Sb₃AsTe₃ [R3m, rhombohedral] was studied in hybrid DFT (HSE06), where its calculated energy gap equals 0.00 eV. Chevrel-phase PrMo₆S₈ was studied in DFT (r2SCAN), where its compression modulus equals 91 GPa. Within r²SCANh, CaTi₂O₅ [Pmmn, orthorhombic] is found to have a net magnetic moment μ of 0.00 Bohr magnetons per atom. Within band alignment in G0W0 (on r²SCAN's bands), a (11-20)-oriented surface of T2-MgAl₂C₂ is found to have an ionization energy (G0W0) of 5.51 eV and a G0W0 electron affinity of 2.72 eV. Within hybrid DFT (HSE06), Na₆MgO₄ [P6₃mc, hexagonal] is found to have a calculated energy gap of 3.75 eV. Within r²SCAN0, PdSi₇O₁₆ [C2, monoclinic] (remark: the magnetic order is undecided) is found to have a net magnetic moment μ of 0.08 Bohr magnetons per atom. Mn₄OF₆ [P4₂/nmc, tetragonal] was studied in r²SCAN+U, where its density equals 4.39 g/cm3 and its decomposition energy ΔE_d (compound minus competing phases) equals 4 meV per atom. The (010) surface of Zr2Co3Ge4 [Cmce] (no spin) was studied in DFT (r2SCAN), where its specific surface energy equals 1.69 J/m2. Within DFT (r2SCAN), Sc₃InS₆ [R3, rhombohedral] is found to have a density of 3.42 g/cm3, a decomposition energy ΔE_d (compound minus competing phases) of 45 meV per atom and an E_coh of 5.02 eV per atom. Within DFT (r2SCAN), lithium nitridoborate [I4₁/amd, tetragonal] is found to have an enthalpy of formation of -0.96 eV per atom. As measured, Li3BN2 (phase not stated) has a formation enthalpy of -534.5 kJ/mol, or -0.9233 eV/atom (298 K, oxide melt solution calorimetry). ZnIn₂SnO₆ [R3, rhombohedral] was studied in r²SCAN+rVV10, where its compression modulus equals 183 GPa. Ba₃ZnTiWO₉ [P6₃mc, hexagonal] was studied in hybrid DFT (HSE06), where its calculated minimum vertical gap between the valence and conduction bands equals 4.49 eV, its density equals 6.83 g/cm3 and its decomposition energy ΔE_d (compound minus competing phases) equals 5 meV per atom. Within DFT (r2SCAN), Mo₂Pd₃ [I4/mmm, tetragonal] (remark: the magnetic order is undecided) is found to have a net magnetic moment μ of 0.00 Bohr magnetons per atom. Within r²SCAN+U, CaLaMnNbO₆ [Pc, monoclinic] is found to have a calculated energy gap of 2.43 eV. Within DFT (r2SCAN), a (111)-oriented surface of Pt₄Si [P4/nmm, tetragonal] is found to have a specific surface energy of 1.74 J/m2. YInSe3 [R3m] was studied in HSE06+D3, where its bulk modulus K at the HSE06 level equals 42 GPa, its modulus of rigidity from HSE06 equals 21 GPa and its HSE06 Young's modulus equals 53 GPa. A (10-11)-oriented surface of Sm₂RhGe₃ [P6₃/mmc, hexagonal] was studied in DFT (r2SCAN), where its electron work function equals 3.77 eV. copper germanide [Pm-3m, cubic] was studied in DFT (r2SCAN), where its calculated energy gap equals 0.00 eV. Hf5ZrN5 [C2/m] was studied in the RPA on the rivals' mixture (on r²SCAN's orbitals), where its ΔE_RPA relative to the competing phase mixture equals 55 meV per atom. Within DFT (r2SCAN), Hf₂₄MnSi₁₅ [Imm2, orthorhombic] is found to have a density of 10.97 g/cm3, a decomposition energy ΔE_d (compound minus competing phases) of 36 meV per atom, an E_coh of 6.43 eV per atom and a DOS at E_F of 0.61 per eV per atom. Co2MnGe [Fm-3m] was studied in RPBE (remark: on (110)), where its EDL capacitance calculated with the RPBE functional equals 18.3 μF/cm² and its potential of zero charge (RPBE) equals -0.34 V. Mg2TeI2 [R-3m] was studied in HSE06+D3, where its calculated energy gap equals 2.35 eV. TiTa₄Nb₄ [I4/mmm, tetragonal] was studied in DFT (r2SCAN), where its shear modulus equals 43 GPa and its E-modulus equals 120 GPa. RbBiO2 [C2/c] was studied in HSE06+D3, where its calculated energy gap equals 2.96 eV. Y₂CoAl₈ [P4/mmm, tetragonal] was studied in DFT (r2SCAN), where its density equals 3.84 g/cm3, its decomposition energy ΔE_d (compound minus competing phases) equals 19 meV per atom, its E_coh equals 4.24 eV per atom and its DOS at E_F equals 0.29 per eV per atom. Within DFT (r2SCAN), BiAl₅₃N₅₄ [R3, rhombohedral] is found to have a net magnetic moment μ of 0.00 Bohr magnetons per atom. Within HSEsol, ScGa₁₅Te₈Se₃₂ [I-4, tetragonal] is found to have a mean atomic volume of 25.8 Å³ per atom. Within r²SCANh, ordered Ba₁.₇₅Ca₀.₂₅Sn₃O₈ [Cm, monoclinic] is found to have a mean atomic volume of 15.8 Å³ per atom. Ag₂HgGeSe₂S₂ [C2, monoclinic] was studied in hybrid DFT (HSE06), where its calculated minimum vertical gap between the valence and conduction bands equals 1.08 eV and its calculated band gap including spin-orbit coupling equals 1.04 eV. KNaSe [Pnma, orthorhombic] was studied in DD-r²SCANH with spin-orbit coupling, where its DD-r²SCANH direct–fundamental gap difference E_g,dir − E_g equals 0.00 eV. Rb on Ba's site in Ba2Y2O5 [C2/m] was studied in r²SCAN, against HSE06's band edges, where its acceptor charge transition level referenced to the VBM equals 0.86 eV and its depth of the defect's deepest level from the nearer band edge equals 0.86 eV. Within DFT (r2SCAN), a (001)-oriented surface of Pt₂ZnAl [P4/mmm, tetragonal] is found to have a specific surface energy of 1.43 J/m2.